Within DFT-PBEsol, a Mo substitutional on Cu in infinite-layer CaCuO2 (1/8 substitution) is found to have a ΔE_sub of -1.34 eV.
Within OFR2, a Si substitutional on As in Ba2As (Pnma, no. 62) (1/8 substitution) (remark: doubtful: it includes the strain energy of another functional's geometry) is found to have a ΔE_sub of 1.60 eV.
An Au substitutional on Zn (11-fold site) in LaPt4Zn6 (P-6m2, no. 187) (1/18 substitution) was studied in r2SCAN+SOC (remark: doubtful: it includes the strain energy of another functional's geometry), where its ΔE_sub equals 0.67 eV.
Within SevenNet-l3i5+D3(BJ) (machine-learned potential), a Bi substitutional on Si (site 1 of 3) in breyite (monocalcium silicate) (P-1, no. 2) (1/6 substitution) is found to have a ΔE_sub of 7.29 eV.
A Ta substitutional on Cu in stannite CZGeSe (1/8 substitution) was studied in r2SCAN+SOC (remark: doubtful: it includes the strain energy of another functional's geometry), where its ΔE_sub equals 1.85 eV.
Within DFT-PBEsol, a Si substitutional on Al in Cu2ZnAlSe4 (I-42m, no. 121) (1/4 substitution) is found to have a ΔE_sub of 0.83 eV.
Within PET-OMat-S (machine-learned potential), Pb substituting for Ag (site 1 of 3) in Sr2Ag4SnGe3 (C222) (1 in 12) is found to have a ΔE_sub of 0.22 eV.
An Au substitutional on Cu in Ti3Co2Cu3 (P-62m, no. 189) (1/9 substitution) was studied in hybrid DFT (HSE06), where its ΔE_sub equals -0.73 eV.
Within PET-MAD-S 1.6+D3(BJ) (machine-learned potential), Ga substituting for In (next to 1 As and 3 Sb) in In3AlAs2Sb2 (R3m) (1 in 12) is found to have a ΔE_sub of -0.18 eV.
A Se substitutional on S in Sr2SnO2S2 (C2/m, no. 12) (1/8 substitution) was studied in r2SCAN+D3(BJ), where its ΔE_sub equals 0.36 eV.
Within DFT-PBEsol, an In substitutional on Sn in CdGa2SnO6 (C2/c, no. 15) (1/4 substitution) is found to have a ΔE_sub of 2.25 eV.
Within hybrid DFT (HSE06), an Au substitutional on Nb in NbCo2 (Fd-3m, no. 227) (1/8 substitution) (remark: doubtful: it includes the strain energy of another functional's geometry) is found to have a ΔE_sub of -10.61 eV.
Within TM, a Na substitutional on Sr in SrMg2Bi2 (P-1, no. 2) (1/5 substitution) (remark: doubtful: it includes the strain energy of another functional's geometry) is found to have a ΔE_sub of 1.34 eV.
Within DFT (r2SCAN), a N substitutional on B (next to 1 B and 2 C) in YB2C (Pbam, no. 55) (1/16 substitution) is found to have a ΔE_sub of 1.75 eV.
A Ti substitutional on W in WPd3Cu2 (P4/mmm, no. 123) (1/4 substitution) was studied in DFT (LDA) (remark: doubtful: it includes the strain energy of another functional's geometry), where its ΔE_sub equals -1.12 eV.
Pt substituting for Mo in MoP2 (Cmc21) (1 in 12) was studied in OFR2 (remark: doubtful: it includes the strain energy of another functional's geometry), where its ΔE_sub equals 2.10 eV.